Crystal & Space group & Case & Theory & Remark & Result \\
\hline
gas-phase reaction CH3F → CHF + H2 & - & - & transition-state theory on PBE0-D3(BJ)//ωB97M-V with Lindemann falloff & the same calculation in ωB97M-V missed its lab check on main-group rates & log10 of the rate constant in s⁻¹ (300 °C, in 100 Pa of N2) -24.3 \\
aluminum & Fm-3m, no. 225 & Ru_Al–Ru_Al defect pair, separated by 3.12 Å, their lattice sites by 2.82 Å, 4 host atoms adjacent to both, 108-site supercell & PBEsol on rescaled r2SCAN geometries & the same calculation in r2SCAN missed its lab check on indium's pairs in Cu and Ag; takes r2SCAN's k-mesh correction, which is too large for this functional; the interaction reaches far, so further shells and periodic images may matter; may not be converged with the k-mesh & binding energy (positive if they attract) 0.199 eV \\